Calculated properties

We ran PBEsol ΔSCF on r2SCAN+rVV10 geometries on an F atom (bonded to Si; one of 2 alike) of intact adsorbed SiF2 on p(2×2)-O/Ir(111) (0.25 ML, fcc hollow) (coverage = 0.98/nm2) (remark: its lab check passed, but had no case like this; a bond of the surface opens) and found that its core-level F 1s binding energy (from the Fermi level, calibrated to one measured line) is 684.81 eV.
We ran ωB97X-D3(BJ) on the transition state of the gas-phase protolysis SiF4 + HCOOH → SiF3OCHO + HF (singlet path) and found that its Si-F distance (breaking bond) is 1.99 Å, its Si-F Mayer bond order (breaking bond) is 0.51, its H-O distance (breaking bond) is 1.29 Å, its H-O Mayer bond order (breaking bond) is 0.40, its Si-O distance (forming bond) is 1.72 Å and its Si-O Mayer bond order (forming bond) is 0.87.
When the intermediate in the aqueous cleavage of the Si-O bond of SiH2(OSiH3)-OSiH3 (a cluster model of hydrogen silsesquioxane) by HF (3 further explicit waters, etchant at 1 mol/L, associative path; at this point: adduct) is calculated with ωB97M-V/SMD//B3LYP-D4, the Si-O Wiberg bond order (bond to the leaving group) is 0.45, the intrinsic atomic orbital charge on the central Si is 1.38 e, the intrinsic atomic orbital charge on the leaving O is -0.97 e and the Si-F Wiberg bond order (new bond) is 0.46.
We ran HSE06 on r2SCAN geometries on an O atom (bonded to 1 In, 1 Ga and 1 Zn; 3.99 Å from the defect) at an O vacancy holding one H (charge -1; as H on metal; the missing O was bonded to 2 Ga and 1 Zn; nearest metals In at 2.0 Å, In at 2.1 Å, In at 2.4 Å, Ga at 2.8 Å and Ga at 3.5 Å) in non-crystalline InGaZnO4 (remark: such values missed their lab check; a learned potential made the glass; it may ionize in a larger cell; metals trap two of the electrons, and in HSE06 such forms are almost never as stable as charge +1) and found that its quadrupole coupling C_Q of ¹⁷O is 5.00 MHz.